Simulation summary

In2Ga4PAs5 (Pm, #6), (001) in-plane biaxial strain of +0.8%; PET-MAD-S 1.6 (machine-learned potential); energy relative to the unstrained cell 1.356 meV/atom; mean in-plane stress, positive in tension 1.094 GPa
Al2B3As5 (R3m, #160); DFT (LDA) (remark: doubtful: it includes the strain energy of another functional's geometry); formation energy -0.01 eV/atom
K2TaNbO6 (R3m, #160); DFT-PBEsol; electron effective mass 0.47 m_e
LiCo6P4 (P-6m2, #187), (10-10) in-plane biaxial strain of +4.5%; revTPSS; volume 11.5 Å³/atom
zinc-blende indium(III) phosphide (F-43m, #216), (001) in-plane biaxial strain of +3%; PBEsol0; calculated smallest direct gap 1.562 eV [experimental value: unstrained InP (cubic (-43m), F-43m): band gap = 1.35 eV]
Sn2HgSeTe2 (P3m1, #156); PET-OMat-S (machine-learned potential); lowest optical phonon at the zone centre (negative if imaginary) 34.94 cm⁻¹
β-molybdenum digermanide, (001) in-plane biaxial strain of +0.5%; DFT-PBE (remark: without LO-TO splitting); highest zone-center phonon 257 cm-1
BiSbIBr5, 2D slab, under an in-plane biaxial strain of +1.5%; HSE06@PBE (remark: doubtful); electron affinity 4.20 eV
IrCo2NiAl4 (Pmmm, #47); DFT-PBEsol; volume 12.0 Å³/atom
CsK2Ni3F9 (R-3m, #166); PBE+U; volume 15.5 Å³/atom
Ta2S5 (Cmmm, #65), at 4.5 GPa; DFT-r2SCAN; calculated band gap 0.00 eV
Hf2ZrCN2 (C2, #5), Imm2 ordering; PET-OMAD-S (machine-learned potential); volume 11.8 Å³/atom
GaAl2As3 (P3m1, #156); DFT-PBE; density 4.085 g/cm³; mean distance to the nearest neighbour 2.482 Å; lattice constant a 4.058 Å; lattice constant c 9.934 Å; mean distance from the As site to its 4 nearest neighbours 2.484 Å
MoTi2Al (Fm-3m, #225); PET-OMat-S (machine-learned potential); longitudinal speed of sound in a polycrystal 6.081 km/s; transverse speed of sound in a polycrystal 2.867 km/s; elastic Debye temperature 381.0 K
AgTaO3 (Pm-3m), +4.5% biaxial strain in the (001) plane, other dimensions held; DFT-PBEsol; hole mass (harmonic mean over directions) 1.614 m_e; energy relative to the unstrained cell 74.20 meV/atom; mean in-plane stress, positive in tension 19.13 GPa
CuAlO2 (P4mm); DFT-PBEsol; density 4.870 g/cm³; mean distance to the nearest neighbour 1.926 Å; lattice constant a 3.606 Å; lattice constant c 3.212 Å; mean distance from the Al site to its 4 nearest neighbours 1.805 Å [experimental value: CuAlO2 (delafossite, R-3m): density = 5.06 g/cm³]